DFT results

DFT (PBEsol) run on (0001) IrZnIn₂ surface [No. 194], thickness t = 8.6 Å finished: D(E) averaged from about 0.2 eV below to about 0.2 eV above EF = 0.486 states/eV per atom
BEEF-vdW run on MgPdAu₆ [No. 139] finished: D(E) averaged from about 0.2 eV below to about 0.2 eV above EF = 0.301 states/eV per atom
DFT (r2SCAN) run on Ni₇Si [No. 225], neutral carbon at an interstitial site (Cᵢ), Ni-rich case, periodic cell with 32 atoms finished: E_f = 1.83 eV
HLE17 run on HfZrRuRh [No. 216] finished: calculated band gap = 0.00 eV
r²SCAN+rVV10 run on BiSb₃Se₄Te₂ [No. 8], 2D sheet, 3-layer (remark: doubtful) finished: ionization energy = 5.52 eV
WC run on Sn2GeSi [P-6m2], In substituting for Si, 1 in 8 finished: D(E) averaged from about 0.4 eV below to about 0.4 eV above EF = 0.123 states/eV per atom
DFT (r2SCAN) run on InCrFBr₂ [No. 123], neutral indium vacancy defect (Vac_In), simulation box of 30 atoms finished: D(E) averaged from about 0.4 eV below to about 0.4 eV above EF = 0.117 states/eV per atom, spin polarization near EF = 98.68 %, total spin magnetic moment of the cell = 23 μB, maximum site-projected spin moment = 3.218 μB
PET-MAD-S 1.6 (machine-learned potential) run on Ti2WSi2 [P4/mbm] finished: heat of formation = -0.70 eV per atom